DFT (r2SCAN) run on FeGa2Se3S [P1] finished: valence-band separation Ev1 − Ev2 within the VBM spin channel = 0.76 eV
r2SCAN+rVV10 run on Sr2PdPt3Bi4 [P-4m2] finished: computed bandgap = 0.00 eV
r2SCAN+rVV10 run on C6H14O6 [P21] finished: valence-band separation Ev1 − Ev2 = 0.00 eV
DFT (r2SCAN) run on rhombohedral B4C [R-3m] finished: shear modulus G = 189 GPa, elastic modulus = 446 GPa, Poisson's coefficient ν = 0.18, crystallographic density Dx = 2.49 g/cc, bulk modulus (K) = 234 GPa, universal elastic anisotropy index = 0.19 [lab value: shear modulus 184 GPa (B4C type), Young's modulus 450 GPa (rhombohedral, 293 K), Poisson's ratio 0.207 (B4C type), density 2.51 g/cm³ (icosahedral), bulk modulus 254 GPa (rhombohedral, 298 K)]
r2SCAN+rVV10 run on OsTc2O8 [P-3m1] finished: nearest-neighbour bond length d(Tc–O) = 1.70 Å, nearest-neighbour bond length d(Os–O) = 1.95 Å
DFT (r2SCAN) run on τ-boride Zr2Ni21B6 finished: density of states at the Fermi level = 0.66 per eV per atom
DFT (r2SCAN) run on Pt2Cu3Au2 [C2/m] finished: ρλ along the worst axis = 14.1 ×10⁻¹⁶ Ω m²
DFT (r2SCAN) run on Zr2Nb4Al3C3 [C2/c] finished: electric field gradient Vzz at Zr = 4.56 ×10²¹ V/m², electric field gradient asymmetry η at the zirconium nucleus = 0.25, Zr quadrupolar coupling magnitude = 19.4 MHz, frequency of the uppermost Zr NQR line = 5.75 MHz